DFT results

Compound & Symmetry & System & Functional & Remark & Result & experimental value \\
\hline
AuClO3Se & P-1, no. 2 & hydrogen in an interstitial position (H_i) & HSE06 hybrid DFT & - & transition level above valence band (+1/0) 1.89 eV; transition level below conduction band (+1/0) 0.86 eV & - \\
Ba7O24SrTi8 & I4mm, no. 107 & titanium vacancy (VTi), site 8c at 0.25 0.25 0.88 & HSE06 hybrid DFT & By its imaginary polar vibration the perfect crystal would distort at 0 K, and these numbers are for the undistorted form & transition level above valence band (+2/+1) 0.38 eV; transition level below conduction band (+2/+1) 2.98 eV; transition level above valence band (-1/-4) 0.99 eV; transition level below conduction band (-1/-4) 2.36 eV & - \\
beta-Ga2O3 & C2/m & Be on Ga's site next to Be on Ga's site & PBE0 & the host may rearrange around Be_Ga–Be_Ga(+1) & transition level above valence band (+1/0) 1.28 eV & - \\
CdAlAsSe & R3m & Fe on Al's site & r²SCAN+rVV10 with HSE06 band edges & - & transition level above valence band (0/-1) 1.29 eV; transition level below conduction band (0/-1) 0.71 eV & - \\
ordered Hf0.5Ti0.5O2 & P-1, no. 2 & hydrogen in an interstitial position (H_i) & HSE06 hybrid DFT & further charges may be stable & transition level above valence band (+1/0) 3.85 eV; transition level below conduction band (+1/0) 1.11 eV & - \\
aluminium nitride (AlN) & - & gallium–vacancy complex (GaAl–VAl) & HSE06 hybrid DFT & Ga_Al–v_Al can rearrange into a lower defect & transition level above valence band (+1/0) 1.02 eV; transition level below conduction band (+1/0) 4.58 eV; transition level above valence band (0/-1) 2.00 eV; transition level below conduction band (0/-1) 3.60 eV; transition level above valence band (-1/-2) 2.42 eV; transition level below conduction band (-1/-2) 3.18 eV & - \\
Cu2S2Se2SiZn & C2, no. 5 & fluorine-for-sulfur substitution (FS) & DD-RSH-CAM & - & transition level above valence band (+1/-1) 1.94 eV; transition level below conduction band (+1/-1) 0.68 eV & - \\
Ag2BeGeS4 & I-4, no. 82 & hydrogen in an interstitial position (H_i) & r²SCAN with HSE06 band edges & - & transition level above valence band (+1/-1) 1.77 eV; transition level below conduction band (+1/-1) 0.89 eV & - \\
O10Si3SrY2 & P-1, no. 2 & magnesium-for-yttrium substitution (MgY), site 2i at 0.34 0.24 0.69 & r²SCAN with HSE06 band edges & further charges may be stable & transition level above valence band (0/-1) 1.87 eV; transition level below conduction band (0/-1) 4.94 eV & - \\
O6SnTi2 & P-31m, no. 162 & titanium vacancy (VTi) & r²SCAN with HSE06 band edges & further charges may be stable & transition level above valence band (-2/-4) 1.64 eV; transition level below conduction band (-2/-4) 1.84 eV & - \\
8H-SiC & P63mc & N on C's site, site 2b at 1/3 2/3 0.84 & r²SCAN with HSE06 band edges & further charges may be stable & transition level above valence band (+1/0) 2.60 eV; transition level below conduction band (+1/0) 0.05 eV & SiC (4H, P63mc): defect level below the conduction band 47 meV (single crystal, for N, donor, hexagonal site, Nd 1.2e17 cm-3, photoconductivity onset); SiC (6H, P63mc): defect level below the conduction band 100 meV (for N, donor) \\
ZnGa2SiAs4 & I-42m & Sn on Ga's site & DD-RSH-CAM & - & transition level above valence band (+1/0) 1.79 eV; transition level below conduction band (+1/0) 0.00 eV & - \\
Sn(SO3)2 & P21/c & Cl on O's site, site 4e at 0.09 0.08 0.75 & r²SCAN with HSE06 band edges & - & transition level above valence band (+1/0) 2.12 eV; transition level below conduction band (+1/0) 2.26 eV; transition level above valence band (0/-1) 3.56 eV; transition level below conduction band (0/-1) 0.82 eV & - \\
Y2TeSe2 & Immm & Se on Te's site & r²SCAN+rVV10 with HSE06 band edges & - & transition level above valence band (+1/0) 0.04 eV; transition level below conduction band (+1/0) 2.10 eV & - \\
zinc monoxide (ZnO) & - & tin–vacancy complex (SnZn–VO) & r2SCAN meta-GGA & Sn_Zn–v_O(+4) may not be converged & transition level above valence band (+4/+2) -0.86 eV & - \\
Ag2CdS4Si & Pmn2_1, no. 31 & sulfur vacancy (VS), site 2a at 0 0.39 0.87 & DD-RSH-CAM & - & transition level above valence band (+2/0) 1.09 eV; transition level below conduction band (+2/0) 1.65 eV; transition level above valence band (0/-1) 2.21 eV; transition level below conduction band (0/-1) 0.53 eV; transition level above valence band (-1/-2) 2.66 eV; transition level below conduction band (-1/-2) 0.08 eV & - \\